Calculated properties

Crystal & Symmetry & Theory & Result & experiment \\
\hline
tetragonal Al₄Fe₅ & I4/mmm & r2SCAN & mass density 5.65 g/cc; cohesive energy 4.37 eV atom⁻¹; N(EF) 0.524 per eV per atom & - \\
monoclinic BaCu₂Sn₂ & C2/m & r2SCAN & mass density 6.81 g/cc; formation energy ΔEcp relative to the most competing phases 34 meV per atom; cohesive energy 3.65 eV atom⁻¹; N(EF) 0.41 per eV per atom & - \\
CaAgN & Fddd & r²SCAN+rVV10 & mass density 5.51 g/cc; cohesive energy 3.81 eV atom⁻¹ & - \\
tetragonal Cl₂O₅Sc₂Sr₃ & I4/mmm & r²SCAN+rVV10 & mass density 4.25 g/cc; formation energy ΔEcp relative to the most competing phases -2 meV per atom; cohesive energy 6.03 eV atom⁻¹ & - \\
La4Ge3 & I-43d & r2SCAN & mass density 6.20 g/cc; formation energy ΔEcp relative to the most competing phases -51 meV per atom; cohesive energy 4.88 eV atom⁻¹; N(EF) 0.03 per eV per atom & - \\
LiYTe2 & Fm-3m & PBE & mass density 5.43 g/cc; cohesive energy 3.67 eV atom⁻¹; N(EF) 0.22 per eV per atom & - \\
rhombohedral Fe₂LuO₄ & R3̄m & r2SCAN & mass density 6.91 g/cc; formation energy ΔEcp relative to the most competing phases 48 meV per atom; cohesive energy 5.93 eV atom⁻¹; N(EF) 0.14 per eV per atom & - \\
RbKGe2Cl6 & P21 & r²SCAN+rVV10 & mass density 2.88 g/cc; formation energy ΔEcp relative to the most competing phases 7 meV per atom; cohesive energy 3.32 eV atom⁻¹ & - \\
cubic CrCuF₆K₂ & Fm3̄m & r²SCAN+U & mass density 3.76 g/cc; formation energy ΔEcp relative to the most competing phases 46 meV per atom & - \\
orthorhombic SrSeO₃ (strontium selenite) & Pnma & PBE & mass density 4.43 g/cc; formation energy ΔEcp relative to the most competing phases -100 meV per atom; cohesive energy 4.61 eV atom⁻¹ & - \\
cubic BiH₂IK₆ & Fm3̄m & r²SCAN+rVV10 & mass density 3.02 g/cc; formation energy ΔEcp relative to the most competing phases -8 meV per atom; cohesive energy 2.09 eV atom⁻¹ & - \\
triclinic K₂MnF₅ (potassium pentafluoromanganate(III)) & P1̄ & r²SCAN+U+rVV10 & mass density 3.05 g/cc; formation energy ΔEcp relative to the most competing phases 14 meV per atom & K2MnF5 (phase not stated): density 2.985 g/cm³ (298 K) \\